r²SCAN predicts that a vacancy–Ge defect pair (V_O–Ge_Zr) in baddeleyite (ZrO2) (charge state +2, at the O site coordinated by 3 Zr at 2.05–2.16 Å) (remark: such values missed their lab check, which had only other elements) has an initial-state Zr 3d core-level binding energy shift relative to the pristine crystal for an atom 2.7 Å from the defect center of 0.59 eV, an initial-state Zr 3d core-level binding energy shift relative to the pristine crystal for an atom 2.8 Å from the defect center of 0.51 eV, an initial-state Zr 3d core-level binding-energy shift relative to the perfect crystal (single atom 4.0 Å from the defect center, lower value of the 2 inequivalent sites at that distance) of 0.21 eV and an initial-state chemical shift of the zirconium 3d binding energy, referenced to the perfect lattice, for the atom with the higher value of 2 distinct kinds lying 4.0 Å from the centre of the defect of 0.64 eV.

r²SCAN predicts that a vacancy–F defect pair (V_O–F_O) in ordered Hf0.5Zr0.5O2 [Pc, no. 7] (polar o-phase, Hf/Zr on alternating (001) planes, q = -3, at sites O (2 Hf at 2.04–2.13 Å, 1 Zr at 2.17 Å) and O (2 Zr at 2.04–2.16 Å, 1 Hf at 2.13 Å)) (remark: such values missed their lab check, which had only other elements) has an initial-state Zr 3d core-level binding energy shift relative to the pristine crystal for an atom 1.1 Å from the defect center of -2.14 eV, an initial-state Hf 4f core-level binding energy shift relative to the pristine crystal for an atom 2.4 Å from the defect center of -0.71 eV, an initial-state Zr 3d core-level binding energy shift relative to the pristine crystal for an atom 2.8 Å from the defect center of -1.68 eV, an initial-state Zr 3d core-level binding energy shift relative to the pristine crystal for an atom 2.9 Å from the defect center of -0.19 eV, an initial-state Hf 4f core-level binding energy shift relative to the pristine crystal for an atom 3.4 Å from the defect center of -0.07 eV and an initial-state Hf 4f core-level binding energy shift relative to the pristine crystal for an atom 3.5 Å from the defect center of -1.31 eV.